DFT results

Formula; Method; Remark; 200 °C forward rate constant, log10(k/s⁻¹); 300 °C forward rate constant, log10(k/s⁻¹); 400 °C forward rate constant, log10(k/s⁻¹); log10 of the reverse reaction rate per site in s⁻¹ at unit coverages and 300 °C
on Ru(10-11), the step Ru(cyclo-C(CHCH₃)CHCHCHCHCH)(a) → Ru(a) + cyclo-C(CHCH₃)CHCHCHCHCH(a); harmonic transition-state theory on RPBE//rev-vdW-DF2; close to its periodic image, so may depend on the cell's size; -0.6; 1.7; 3.3; 0.3